First-principles data

harmonic transition-state theory on rev-vdW-DF2 gives the Rh(acac)3* → Rh(CH3C(O)CHC(CH2)O)(acac)2* + H* step on rhodium (211) bearing 5.6 adsorbed CO per nm² (1.78 nm² cell, acac: acetylacetonate) (remark: this method missed its lab check on clean surfaces' barriers; any barrier to entering the layer is left out; may be too fast, as any rise to the separated fragments isn't counted) a base-10 logarithm of the reaction probability per incident gas molecule at 300 °C, if not blocked by the layer of 0.0.